First-principles data

A (101̄0)-oriented film of YNi₂Ge (about 10 Å thick, orientation given in the ordered crystal's axes, with gold in place of the outermost nickel) was studied in HSE06, where its density of states N(E) averaged over approximately EF ± 0.2 eV equals 0.481 states/eV per atom.
A 2D slab of WSnS₄ in C2/m (1L nanosheet) was studied in r2SCAN+rVV10, where its density of states N(E) averaged over approximately EF ± 0.2 eV equals 0.278 states/eV per atom.
Within HSE06, Rh₄Cu in I4/m is found to have a density of states N(E) averaged over approximately EF ± 0.2 eV of 0.822 states/eV per atom.
Within PBEsol, a (001) film of SrGe (about 10 Å thick, with Ba for the outermost Sr) is found to have a density of states N(E) averaged over approximately EF ± 0.2 eV of 0.627 states/eV per atom.
Within HSE06, the (100) surface plane of WSi₂C₃ in I4̄m2 (9.3 Å thick layer) is found to have a density of states N(E) averaged over approximately EF ± 0.2 eV of 0.127 states/eV per atom.
The (010) surface plane of ordered AlAs₀.₅Sb₀.₅ in R3̄m (9.5 Å thick layer) was studied in HSE06 (remark: doubtful), where its density of states N(E) averaged over approximately EF ± 0.2 eV equals 0.277 states/eV per atom.
The (100) surface plane of Zr₄NiGe in I422 (6.5 Å thick layer) was studied in r²SCAN, where its density of states N(E) averaged over approximately EF ± 0.2 eV equals 0.999 states/eV per atom.
A 2D slab of IrCo₃Te₈ in C2/m (2-layer) was studied in PBEsol, where its density of states N(E) averaged over approximately EF ± 0.2 eV equals 0.555 states/eV per atom.
The (101̄0) surface plane of Zr₃MnAl₃Si₂ in P6̄2m (17.0 Å thick layer) was studied in HSE06, where its density of states N(E) averaged over approximately EF ± 0.2 eV equals 0.311 states/eV per atom.
The (110) surface of HfCu2In in Fm-3m (8.9 Å film) was studied in HSE06, where its density of states N(E) averaged over approximately EF ± 0.2 eV equals 0.321 states/eV per atom.
Within r²SCAN, the (311) surface plane of NbIr₃ in Pm3̄m (7.0 Å thick layer) is found to have a density of states N(E) averaged over approximately EF ± 0.2 eV of 0.916 states/eV per atom.
Within HSE06, the (110) surface plane of CaY₈ in I4/mmm (22.6 Å thick layer) is found to have a density of states N(E) averaged over approximately EF ± 0.2 eV of 1.655 states/eV per atom.